Computed values

- Ca₂IrZnC in P4/mmm: r2SCAN meta-GGA near-Fermi-level density of states (DOS, window half-width ≈ 0.2 eV) 0.424 states/eV per atom
- In₃As₂ in R3̄m: HSE06 hybrid DFT cell volume per atom 24.3 Å3/atom